First-principles data

formula	symmetry	theory	result
KNaHfF6	P-31c	r2SCAN	field gradient Vzz (K) 0.011 ×10²¹ V/m²; field gradient's asymmetry (K) 0.00; quadrupole coupling size (K) 0.016 MHz; highest NQR line (K) 0.008 MHz; field gradient Vzz (Na) 0.44 ×10²¹ V/m²; field gradient's asymmetry (Na) 0.00
Co2Ga	I4/mmm	r2SCAN	field gradient Vzz (Co) -2.31 ×10²¹ V/m²; field gradient's asymmetry (Co) 0.00; quadrupole coupling size (Co) 23.4 MHz; highest NQR line (Co) 5.02 MHz; field gradient Vzz (Ga) -3.49 ×10²¹ V/m²; field gradient's asymmetry (Ga) 0.00
SrZnOTe	Cmc21	r2SCAN	field gradient Vzz (Te) -16.8 ×10²¹ V/m²; field gradient's asymmetry (Te) 0.28
CsKPbO3	C2/c	r2SCAN	field gradient Vzz (Cs) 8.89 ×10²¹ V/m²; field gradient's asymmetry (Cs) 0.49; quadrupole coupling size (Cs) 0.737 MHz; highest NQR line (Cs) 0.154 MHz; field gradient Vzz (K) 1.97 ×10²¹ V/m²; field gradient's asymmetry (K) 0.66